When C16H12Br2F2S2 [P-1, No. 2] is calculated with r2SCAN+rVV10, the electron density-of-states effective mass is 1.6 mₑ, the effective density of states at the conduction band edge at 300 K is 4.9e+19 cm⁻³, the ΔE to next CB is 0.03 eV, the effective mass of holes is 6.0 mₑ, the density-of-states mass m_d* for holes is 8.5 mₑ and the N_v at 300 K is 6.3e+20 cm⁻³. We ran r2SCAN on Bi3Zn2Ta3O14 [R-3m] and found that its electron density-of-states effective mass is 0.54 mₑ, its effective density of states at the conduction band edge at 300 K is 9.8e+18 cm⁻³, its ΔE to next CB is 0.25 eV, its effective mass of holes is 2.8 mₑ, its density-of-states mass m_d* for holes is 6.9 mₑ and its N_v at 300 K is 4.6e+20 cm⁻³.